Computed values

| compound | space group | case | theory | result |
|---|---|---|---|---|
| orthorhombic BaSrHfSnO6 | Pmmm | -1.6% uniaxial strain along [010] | r2SCAN+SOC | computed min. direct gap 4.444 eV |
| trigonal CsAu3S2 | P-3m1 | - | DFT-PBE | computed min. direct gap 2.635 eV |
| TiSiO4 | F-43m | - | PW91 | electron band mass 3.65 m_e |
| hexagonal ordered Ta0.5Nb0.5Co3 | P-6m2 | +2.4% uniaxial strain along [1-100] | DFT-PBEsol | computed E_g 0.00 eV |